Calculated properties

Calculations on VW2Si6 [Immm] with PET-OMat-S (machine-learned potential) yield a formation energy of -0.4 eV per atom.
Calculations on LiSbS2 [P2_1/m] with r2SCAN yield a formation energy of -0.8 eV per atom.
Calculations on Zn5S4Se [Imm2] with r2SCAN yield a formation energy of -1.0 eV per atom.
With SevenNet-l3i5+D3(BJ) (machine-learned potential), we obtain for ScAlO3 [R3c] a formation energy of -3.3 eV per atom.
Calculations on Si6CSn2Ge3 [Cm] with SevenNet-0 (machine-learned potential) yield a formation energy of 0.2 eV per atom.
Calculations on ReRu [R-3m] with PBEsol yield a formation energy of 0.1 eV per atom.
With LAK, we obtain for Cs3KP2O6F2 [Pmn21] (remark: doubtful: it includes the strain energy of another functional's geometry) a formation energy of -2.7 eV per atom.
With PBEsol, we obtain for Fe3Co4Ni [Amm2] a formation energy of 0.1 eV per atom.